Simulation summary

PBEsol predicts that the (001) surface plane of MnFe2Ni3 (P2/m, No. 10) (18.2-Å-thick slab) has a surface energy per unit area of 2.51 J/m2.
PBEsol gives the (11-20) surface plane of Al2CTe (R3m, No. 160) (7.3-Å-thick slab) a surface energy per unit area of 0.59 J/m2.
PBE gives the (111) surface of K2WCl6 (Fm-3m) (11.5 Å film) a surface energy per unit area of 0.06 J/m2.
PET-MAD-S 1.6 (machine-learned potential) gives the (001) surface plane of Ru2Pt (Immm, No. 71) (4.1-Å-thick slab) a surface energy per unit area of 3.07 J/m2.
PBEsol predicts that the (101) surface plane of BaCu2As2 (I4/mmm, No. 139) (7.9-Å-thick slab) has a surface energy per unit area of 0.66 J/m2.
r2SCAN+rVV10 predicts that the (110) surface plane of β-thorium(IV) chloride (14.9-Å-thick slab) (remark: doubtful: it includes the strain energy of another functional's geometry) has a surface energy per unit area of 0.43 J/m2.
PBE predicts that the (0001) surface plane of Nb3Te4 (P63/m, No. 176) (5.5-Å-thick slab) has a surface energy per unit area of 0.68 J/m2.
r2SCAN+rVV10 predicts that the (11-20) surface of PbCdSeTe (R3m) (6.4 Å film) (remark: doubtful: it includes the strain energy of another functional's geometry) has a surface energy per unit area of 0.41 J/m2.
LAK predicts that the (11-20) surface plane of B2NP (R3m, No. 160) (8.7-Å-thick slab) (remark: doubtful: it includes the strain energy of another functional's geometry) has a surface energy per unit area of 0.42 J/m2.
r2SCAN gives the (11-20) surface plane of RbCd4As3 (R-3m, No. 166) (6.7-Å-thick slab) (remark: doubtful: it includes the strain energy of another functional's geometry) a surface energy per unit area of 0.47 J/m2.
PBEsol predicts that the (110) surface plane of tetragonal molybdenum monoboride (5.5-Å-thick slab) has a surface energy per unit area of 3.15 J/m2.
LDA predicts that the (100) surface plane of Si5C2Ge3 (Imm2, No. 44) (5.2-Å-thick slab) (remark: doubtful: it includes the strain energy of another functional's geometry) has a surface energy per unit area of 1.34 J/m2.
RPBE+U gives the (11-20) surface plane of HfMoFe2Sb2 (R3m, No. 160) (8.4-Å-thick slab) (remark: doubtful: it includes the strain energy of another functional's geometry) a surface energy per unit area of 1.61 J/m2.
r2SCAN gives the (11-20) surface of PrHg2 (P6/mmm) (5.1 Å film) (remark: not the ground state; doubtful: it includes the strain energy of another functional's geometry) a surface energy per unit area of 0.83 J/m2.
r2SCAN predicts that the (110) surface plane of zinc-blende mercuric sulfide (4.2-Å-thick slab) has a surface energy per unit area of 0.18 J/m2.
PBE predicts that the (11-20) surface plane of Sr2AgAuBi2 (P-6m2, No. 187) (7.4-Å-thick slab) has a surface energy per unit area of 0.58 J/m2.
MACE-MPA-0 (machine-learned potential) predicts that the (110) surface plane of zinc-blende niobium mononitride (6.7-Å-thick slab) has a surface energy per unit area of 0.97 J/m2.
PET-OMAD-S (machine-learned potential) predicts that the (001) surface plane of tetragonal lanthanum carbide (I4/mmm, No. 139) (13.1-Å-thick slab) has a surface energy per unit area of 0.74 J/m2.
r2SCAN predicts that the (11-20) surface plane of AuNiPdSn (P3m1, No. 156) (6.0-Å-thick slab) (remark: doubtful: it includes the strain energy of another functional's geometry) has a surface energy per unit area of 1.09 J/m2.
SevenNet-l3i5 (machine-learned potential) gives the (11-20) surface plane of CdHgTe2 (P3m1, No. 156) (11.5-Å-thick slab) a surface energy per unit area of 0.10 J/m2.
PBE gives the (11-20) surface plane of ferroelectric lithium metatantalate (R3c, No. 161) (5.1-Å-thick slab) (remark: doubtful: it includes the strain energy of another functional's geometry) a surface energy per unit area of 0.98 J/m2.
SevenNet-0 (machine-learned potential) predicts that the (001) surface plane of Ta2NbGe6 (C222, No. 21) (20.4-Å-thick slab) has a surface energy per unit area of 1.10 J/m2.
PBEsol predicts that the (110) surface of Re2AlB2 (Cmmm) (8.8 Å film) has a surface energy per unit area of 3.11 J/m2.
r2SCAN predicts that the (100) surface plane of Pb5S4Se (C2/m, No. 12) (18.5-Å-thick slab) has a surface energy per unit area of 0.41 J/m2.